Simulation summary

GGA-PBEsol predicts that a (11-20)-oriented InBPAs surface in P3m1, #156 (3.7 Å slab) has an ionization energy of 5.4 eV.
GGA-PBEsol gives a (110)-oriented alpha-zinc chloride surface (5.8 Å slab) a calculated smallest valence-to-conduction band gap at the same k-point of 4.306 eV.
HSE06@PBE predicts that A-lanthanum oxide has a calculated largest spacing between adjacent energy levels near the Fermi level of 5.592 eV and a calculated ε(lowest unoccupied) − ε(highest occupied) of 5.592 eV. Measurements on La2O3 (P-3m1) find a band gap of 6.0 eV (approximate).
GGA-PBE gives a neutral phosphorus-on-gallium antisite (PGa) (site 2 of 5) in InGa5PAs5 in Cm, #8 (periodic cell with 36 atoms) an average outward displacement of the defect's nearest neighbors of 0.021 Å and a largest atomic shift in the host crystal of 0.061 Å.